Calculated properties

[r2SCAN+rVV10] Pd₅GeSb(102) surface [P4/mmm, no. 123]: specific surface energy = 1.59 J/m2
[DFT (r2SCAN)] Sc2Tc2C3 [C2/m], (001) surface: specific surface energy = 1.93 J/m2
[DFT (r2SCAN)] TlAgZn₂As₂S₆(101) surface [I4̄2m, no. 121] (remark: perhaps lowered by a distortion): specific surface energy = 0.33 J/m2
[DFT (r2SCAN)] AlGeTaO₆(100) surface [P4₂nm, no. 102]: specific surface energy = 1.35 J/m2
[r2SCAN+rVV10] Sr₄ONH₂(011̄5) surface [R3̄m, no. 166]: specific surface energy = 0.41 J/m2
[r2SCAN+U] WMoO₆(100) surface [P2₁/c, no. 14] (remark: perhaps lowered by a distortion): specific surface energy = 0.53 J/m2
[DFT (r2SCAN)] Zr₂OsPtSb₂(112) surface [I4̄2d, no. 122] (remark: may be polar): specific surface energy = 1.67 J/m2
[DFT (r2SCAN)] Y₃N₂S(011̄2) surface [P3̄m1, no. 164]: specific surface energy = 0.99 J/m2
[r2SCAN+rVV10] TlCu₃In₆SiTe₁₃(1̄11) surface [P1, no. 1] (remark: may be polar): specific surface energy = 0.43 J/m2
[DFT (r2SCAN)] FeCoNi₂(203) surface [P4/mmm, no. 123]: specific surface energy = 2.31 J/m2
[r2SCAN+rVV10] Cs₄Te₂Se₃S(101) surface [Pm, no. 6]: specific surface energy = 0.24 J/m2
[DFT (r2SCAN)] TlAuGeTe₃(100) surface [P4/mcc, no. 124]: specific surface energy = 0.15 J/m2
[r2SCAN+rVV10] BaAg₂Te₂(201) surface [Pnma, no. 62] (remark: may be polar): specific surface energy = 0.60 J/m2
[DFT (r2SCAN)] Al4Si3O12 [I-42d], (103) surface: specific surface energy = 1.49 J/m2
[DFT (r2SCAN)] rhombohedral KNbO₃(112̄0) surface [R3m, no. 160]: specific surface energy = 1.02 J/m2
[r2SCAN+rVV10] Ti₂Co₂SnTe(111) surface [I4̄2d, no. 122], no spin (remark: may be polar): specific surface energy = 2.19 J/m2